With hybrid DFT (HSE06), we obtain for SbO3H (space group Fdd2) a theoretical E_g (direct) of 3.16 eV and a theoretical SOC-corrected band gap of 3.17 eV.
Calculations on CdBaSbF (space group P4/nmm) with hybrid DFT (HSE06) yield a theoretical E_g (direct) of 0.87 eV.